Compound & Symmetry & Case & Theory & Remark & Result \\
\hline
otherwise clean (10-10)-oriented InN surface & - & reaction Cl* + H* → HCl(g) (recombinative desorption) at two top atoms that face each other across a trough (In-Cl and N-H), 1.61 nm² simulation cell & HSE06-D3(BJ)//r²SCAN+rVV10 & not checked against measurements & energy of reaction to the separated products 3.22 eV \\
amorphous Ga-Zn oxide (Ga:Zn = 1:5) & - & Zn atom (bonded to 4 O; 2.50 Å from the defect) at an O vacancy holding two H (charge +2; as one H on metal and a hydroxyl; the missing O was bonded to 4 Zn; nearest metals Zn at 1.9 Å, Zn at 1.9 Å, Zn at 2.3 Å, Zn at 2.9 Å and Zn at 3.1 Å) & r²SCAN & not checked against measurements; a learned potential made the glass; without the cell's charged background, about 0.2 eV higher per unit of positive charge; with the core hole its sign may differ & Zn 1s binding energy shift in the initial-state approximation, relative to the Zn mean in the pristine film 0.71 eV; initial-state Zn 1s core-level binding energy shift relative to the same atom in the defect-free structure 0.67 eV \\
zinc-blende boron monophosphide & F-43m, cubic & Au substituting for B (AuB) & HSE06 & - & nearest-neighbour Au–P distance, charge state +2 2.23 Å; distance of the Au atom from the lattice site, charge +2 0.22 Å; nearest-neighbour Au–P distance, charge state +1 2.23 Å; distance of the Au atom from the lattice site, charge +1 0.17 Å; nearest-neighbour Au–P distance, charge state 0 2.24 Å; distance of the Au atom from the lattice site, charge 0 0.13 Å \\
HfO2:(Sc,Mo) in the polar Pca2₁ phase, on 12.5% and 6.25% of cation sites respectively & - & fully relaxed, one Hf26Sc4Mo2O64 special quasirandom structure (SQS), single-domain, x_1 along the long axis and x_3 along P, with P referenced to fluorite & PBEsol & not checked against measurements & elastic constant C44 83 GPa; elastic constant C55 75 GPa; elastic constant C66 114 GPa \\
SiO2/Al0.25Ga0.75N (polar faces) & - & added O atom (bonded to 2 Al at 1.81 to 1.82 Å and 1 Ga at 1.94 Å; 1.0 Å into the Al0.25Ga0.75N from the interface at the N face (000-1) of Al0.25Ga0.75N) at an N dangling bond (backed by two Al and one Ga) with O in place of the N (charge 0; 1.0 Å into the Al0.25Ga0.75N from the interface at the N face (000-1) of Al0.25Ga0.75N) in a stack & r²SCAN ΔSCF on HSE06 geometries & atoms' shifts narrowly missed their lab check; one small model of the interface; includes this model's interface dipole & core-level shift (CLS) of O 1s from its mean binding energy inside the pristine (defect-free) amorphous SiO2 -0.12 eV \\
O interstitial defect in the vicinity of the orthorhombic Hf0.5Zr0.5O2(100)/a-Al2O3 interface & - & distance to interface 1 = 2.4 Å, in a-Al2O3, CN(Al) = 4 at q = 0, CN(Al) = 3 at q = -2 & HSE06 & one site in one model; a metastable level; not converged with the cell's size; this method missed its lab check & thermodynamic transition level (0/-1) with respect to the valence band maximum of orthorhombic Hf0.5Zr0.5O2 2.75 eV; ε(0/-1) below the CBM of orthorhombic Hf0.5Zr0.5O2 2.82 eV; (0/-1) charge transition level above the VBM of amorphous Al2O3 2.33 eV; (0/-1) charge transition level below the CBM of amorphous Al2O3 3.11 eV; thermodynamic transition level (-1/-2) with respect to the valence band maximum of orthorhombic Hf0.5Zr0.5O2 2.13 eV; ε(-1/-2) below the CBM of orthorhombic Hf0.5Zr0.5O2 3.44 eV \\
beta-trisilicon tetranitride & - & C-Ti pair (CSi–TiSi), charge -1, spin 1/2, about Cs symmetry, nucleus: Si with 4 N at 1.71 to 1.73 Å, 3.15 Å from the atom with the most spin & DD-PBE0 on HSE06 geometries & - & site spin magnetisation (Voronoi-cell integration) 0.004 electrons \\
SiH3N(CH3)2* → SiH2N(CH3)2* + H* on NiSi(111) (Ni/Si-terminated) with 0.6 nm⁻² of preadsorbed 1,4-diisopropyl-1,4-diazabutadiene & - & 1.54 nm² cell, iPr-dad: 1,4-diisopropyl-1,4-diazabutadiene & harmonic transition-state theory on optB88-vdW//rev-vdW-DF2 & the same calculation in rev-vdW-DF2 missed its lab check on clean surfaces' barriers; an adsorbed state may be short-lived; may be too fast, as any rise to the separated fragments isn't counted & 200 °C forward rate constant, log10(k/s⁻¹) 12.4; 300 °C forward rate constant, log10(k/s⁻¹) 12.5; 400 °C forward rate constant, log10(k/s⁻¹) 12.6 \\
gaseous MnC8H28N2Si4 in the saturated vapor over solid Mn2(C4H14NSi2)4 (C4H14NSi2 has SMILES C[SiH](C)[N-][SiH](C)C) & - & molecular crystal, space group P-1, 1 formula unit per primitive cell & PBE0-D4//rev-vdW-DF2 & the same calculation in rev-vdW-DF2 missed its lab check on differences between like compounds; melting and decomposition are ignored; this method overstates metal-organics' vapor pressures, on average over tenfold; the crystal's bond lengths may be wrong, to judge by measurements; a very soft mode may overstate the entropy and pressure & mole fraction x at the 1 Torr vapor-pressure temperature 0.0052 \\
tetragonal Ti2N (dititanium nitride) & P42/mnm, tetragonal & I trapped at a vacancy of N, I (8 Ti, 3 N neighbours), host Ti moved off lattice sites, vacancy formation included, I vs. I2 gas, N vs. elemental N & RPBE on rescaled r²SCAN geometries & not checked against measurements & energy of solution ΔE_sol (ZPE not included) 9.51 eV; ZPE-corrected solution energy (ZPE from r2SCAN) 9.54 eV \\
a-SiBCN (8 at.% H, Si28B24N54C8H10 supercell) & - & reaction Si-C + CH3OH → Si-OCH3 + H-C of one molecule with one Si-C bond, at one 1.77 Å bond picked for a low product, with the attacked Si bonded to 2 N and 1 C, and the leaving C to 1 B and 2 Si at angles of 110° and 117° to the bond & PBE0-D3(BJ) on r²SCAN+rVV10 geometries & the glass is a bond-switching model; this glass's gap and easiest reactions may be those of defects; the molecule splits at another bond first; the attacked bond doesn't fully break & calculated Eg(Γ) of the product cell 3.90 eV \\
first-order saddle point on the gas-phase ligand-exchange pathway from MoF5 + SiH2I2 to MoF4I + SiH2FI & - & doublet pathway & ωB97X-D3(BJ) & - & imaginary frequency magnitude 141 cm⁻¹; net charge of the first reactant fragment from Hirshfeld population analysis -0.04 e; integrated spin density on the atoms of reactant 1 0.97 \\
H_i in a-Ga-Zn-O (Ga:Zn = 1:2) & - & simulation cell of 156 atoms, sample ID 3 & HSE06 (relaxed in HSE06) + transition-state theory with r²SCAN prefactors & a learned potential made the glass; the activation energy is too high, to judge by measurements & log10 of the defect diffusion coefficient in cm²/s at 100 °C, with the Fermi level at the CBM and trapping at charge -1 -18.1 \\
amorphous In-Ga-Zn oxide (In:Ga:Zn = 10:1:1) & - & metal with a share of the trapped electrons at an O vacancy (charge 0) & LAK on r²SCAN geometries & such values missed their lab check, which had only other elements; a learned potential made the glass; some sites may ionize in a larger cell; some sites include a lasting rearrangement of the glass & ¹¹⁵In C_Q magnitude (mean of the 11 sites with 5 O neighbors) 172 MHz \\
adsorbed H on H-precovered (2.5 nm⁻²) Si-terminated PtSi(011) (cell axes ordered b < a < c) & - & periodic surface cell of 1.58 square nanometres & optB88-vdW//rev-vdW-DF2 & the same calculation in rev-vdW-DF2 missed its lab check on clean surfaces & ΔE_form, H2(g) reference -0.63 eV; adsorption energy relative to that on the clean surface (positive = destabilized) 0.01 eV \\
cleavage of the SiH2-Si back bond (the Si-Si bond) by water with H3PO4 as helper on an edge of a ten-atom Si cluster capped with H, representing a Si(100) face, in aqueous solution & - & adduct-free direct pathway, 1 M etchant, 3 added explicit waters & r²SCAN-D4/SMD//B3LYP-D4 & this method missed its lab check & ΔGRC relative to isolated reactants (T = 25 °C) 36.6 kJ/mol; Gibbs energy of TS1 with respect to the separated reactants at 25 °C, step with Si-O bond formation, Si-Si bond scission and 2 H transfers 125.7 kJ/mol; Gibbs free energy change from the separated reactants to the bond-cleaved intermediate bearing a new group on the central atom at 25 °C 106.1 kJ/mol; G_rel of the 2nd TS (2 H transfers, T = 25 °C, zero at isolated reactants) 109.1 kJ/mol; G_rel of the product complex (25 °C, reference: infinitely separated reactants) -12.6 kJ/mol \\